compound & case & theory & remark & result \\
\hline
a bilayer of WSSe (Se-W-S from the bottom) on MoSe2 sliding from AbA BaB to AbA CbC stacking & sites lettered from the bottom, anions in capitals, strained to a common lattice & LDA & not checked against measurements & unit cell length a 3.216 Å; change in the electrostatic potential offset (upper vacuum plateau minus lower) 3.0 mV; switchable out-of-plane polarization P_2D (half the absolute change in dipole per area) 0.013 pC/m; interlayer sliding barrier starting from the AbA BaB configuration 40.15 meV per unit cell; areal energy barrier for lateral sliding out of the AbA BaB stacking order 4.483 meV/Å^2; sliding barrier ΔE from the AbA CbC state 1.33 meV per unit cell \\
gas-phase SiHFI fragmenting into SiHF and atomic iodine & - & B2GP-PLYP-D3(BJ)//ωB97X-D3(BJ) & not checked against measurements & BDE(0 K) 1.95 eV \\
pair of neutral Mo and In atoms in vacuum & pair energy minus the sum of the isolated-atom energies, lowest state found & scalar-relativistic r²SCAN & not checked against measurements & interatomic potential energy U(r) at r = 0.35 Å 8202.4 eV; interatomic potential energy U(r) at r = 0.4 Å 5624.4 eV; interatomic potential energy U(r) at r = 0.45 Å 4011.3 eV; interatomic potential energy U(r) at r = 0.5 Å 2965.7 eV; interatomic potential energy U(r) at r = 0.6 Å 1706.1 eV; interatomic potential energy U(r) at r = 0.7 Å 998.3 eV \\
reaction Ni(CH3NC(CH3)NCH2)(Me-amd)* → Ni(Me-amd)* + CH3NC(CH3)NCH2* on Al/Ni-terminated NiAl(110) & Me-amd: N,N'-dimethylacetamidinate & r²SCAN+rVV10//rev-vdW-DF2 & the same calculation in rev-vdW-DF2 missed its lab check & forward activation barrier from the adsorbed reactant 0.47 eV \\